Simulation summary

Task: estimate the PBEsol result for MgCdZnO3 (P3m1).
Answer: cell volume per atom 13 Å3/atom